First-principles data

According to PBEsol, CaSe2Y (Imma, orthorhombic) has a formation energy of -1.94 eV atom⁻¹. According to PBEsol, Co5Fe5NiPt (Imm2, orthorhombic) ((001) biaxial strain, ε = -1%) has a calculated energy gap of 0.00 eV. According to TPSS, Nb2PtW (Amm2, orthorhombic) has an average DOS within approximately ±0.2 eV of the Fermi level of 1.007 states/eV per atom. According to PET-OMAD-S (machine-learned potential), N4Sc2SnZn (Pm, monoclinic) has a G_VRH of 46.93 GPa, a Hill-averaged Young's modulus of 126.4 GPa, an isotropic Poisson ratio (VRH) of 0.347, an isotropic aggregate V_P of 6.345 km s⁻¹, a polycrystalline shear wave velocity of 3.072 km s⁻¹ and an elastic Debye temperature θ_D of 428.8 K. According to PBEsol, AgScSeTe (R3m, rhombohedral) has a second-order elastic constant C33 of 53.66 GPa, a second-order elastic constant C44 of 26.39 GPa, an isotropic Poisson ratio (VRH) of 0.400, an isotropic aggregate V_P of 3.404 km s⁻¹, a polycrystalline shear wave velocity of 1.392 km s⁻¹ and an elastic Debye temperature θ_D of 162.0 K. At the r2SCAN level, C2NiSc (P4/nmm, tetragonal) shows an a of 3.347 Å, a lattice constant c of 7.254 Å, a theoretical density of 5.217 g/cm3 and an average nearest-neighbor distance of 1.750 Å. According to r2SCAN, MgGeTeO6 (P312) has a theoretical density of 5.493 g/cm3, an average nearest-neighbor distance of 1.931 Å, an a of 4.968 Å, a lattice constant c of 4.534 Å and a Mg-site bond length averaged over the 6 nearest neighbours of 2.152 Å. At the r²SCAN+D3(BJ) level, C4F4S3 (P-1) (remark: without LO-TO splitting) shows a top zone-centre optical mode of 1531 1/cm.